First-principles data

compound, system, theory, remark, stable charge across the gap of Ge [e]
interstitial O atom near the interface of a GeO₂ layer on Ge(001), "0.6 Å into the amorphous GeO2 from interface 1, bonded to 2 Ge at charge 0, bonded to 2 Ge at charge -2", HISS, one site in one model; shallow levels aren't counted; the defect moves or rebonds away from this site, 0.00